When CdRhSr2N (P4/mmm) (+2% uniaxial strain along [001], other dimensions held) is calculated with HSE06, the density of states within about 0.2 eV of the Fermi level is 0.266 states/eV per atom.
When CuY3O (P4/mbm) is calculated with PBEsol, the density of states within about 0.2 eV of the Fermi level is 0.750 states/eV per atom.
We ran WC on Sn4AuPd (P4/mmm) and found that its density of states within about 0.2 eV of the Fermi level is 0.403 states/eV per atom.
We ran r²SCAN on PbHgAg2S2Te2 (C2) and found that its density of states within about 0.2 eV of the Fermi level is 0.164 states/eV per atom.
When MgMnNb6 (Pm-3) (-2.4% uniaxial strain along [111], other dimensions held) is calculated with r²SCAN, the density of states within about 0.2 eV of the Fermi level is 0.672 states/eV per atom, the energy relative to the unstrained cell is 6.481 meV/atom and the uniaxial stress, positive in tension is -5.231 GPa.
When YTaGa (P4/nmm) is calculated with LDA (VWN), the density of states within about 0.2 eV of the Fermi level is 0.718 states/eV per atom.
We ran HSE06 on ZrSeTe (C2/m) and found that its density of states within about 0.2 eV of the Fermi level is 0.076 states/eV per atom.
We ran HSE06 on YbRuIn2 (Cmcm) (on the lattice of YbNiIn2) and found that its density of states within about 0.2 eV of the Fermi level is 0.567 states/eV per atom.
When Pd3LaB (Pm-3m) is calculated with r²SCAN, the density of states within about 0.2 eV of the Fermi level is 0.786 states/eV per atom.
We ran PBEsol on ZnCrO2 (R-3m) and found that its density of states within about 0.2 eV of the Fermi level is 0.337 states/eV per atom, its mean Fermi velocity is 3.666 10⁵ m/s, its spin polarisation near the Fermi level is 56.45 % and its largest spin moment on one atom is 2.525 μB.
When IrO2 (P42/mnm) is calculated with SCAN, the density of states within about 0.2 eV of the Fermi level is 0.466 states/eV per atom.
When Hf6C3N (C2) is calculated with r²SCAN, the density of states within about 0.2 eV of the Fermi level is 0.376 states/eV per atom.